V4ErGeSi (space group Pnnm)
functional: PBE
ΔH_f: -0.28 eV/atom

ordered Ga0.75In0.25Sb (space group R3m)
functional: PBEsol
ΔH_f: -0.09 eV/atom